r2SCAN gives Sc2TiSe4 [C2/m] an electron effective mass at 8° from the c axis of 0.83 m0, a conduction-band effective mass along b of 1.6 m0 and an effective mass of electrons at an angle of 8° to the normal of the (100) plane of 1.9 m0.
r2SCAN+U+rVV10 predicts that Ni(UO2)2(AsO4)2·12H2O [P-1] has a formation energy from the elements of -1.5 eV per atom.
r2SCAN shifted to the HSE06 gap predicts that Hg2WO4 [C2/c] has a refractive index along the b axis at 589 nm of 2.31, a principal index of refraction at λ = 589 nm with vibration direction 30° from c of 2.43 and an index of refraction at 589 nm along a principal axis tilted 55° from a of 2.83.
r2SCAN predicts that KRhPaS3 [Cmcm] has an occupied Pa 5f band centre relative to E_F of -1.72 eV, a number of 3p electrons per sulfur atom in filled states of 4.5 and an occupied S 3p band centre relative to E_F of -3.66 eV.
r2SCAN + spin-orbit coupling predicts that BaBi2O4 [R-3m] has a valence-band spin-splitting energy of 0.00 meV, a valence-band spin-splitting strength α_v of 0.00 eV Å, a spin splitting of the conduction band of 0.00 meV and a conduction-band spin-splitting constant α of 0.00 eV Å.
r2SCAN+rVV10 predicts that K3YPu2Se6 [C2/m] has a formation energy from the elements of -1.9 eV per atom.
r2SCAN gives Sr2AmNbO6 [P2_1/c] a magnetization M of 0.6 μ_B/atom.
HSE06 predicts that AsSeS [C2/m] has a computed minimum direct energy gap of 1.04 eV and a computed electronic band gap E_g with SOC included of 0.71 eV.